Crystal & Space group & Case & Functional & Defect's formation energy in mid-gap, under the growth that favours it [eV] & Interstitial's formation energy in mid-gap, from its element [eV] \\
\hline
Bi2MoO6 & Aea2 & interstitial Ge & the study of a defect (r2SCAN, against HSE06's band edges, with one trapped carrier's self-interaction removed) & -0.42 & -1.19 \\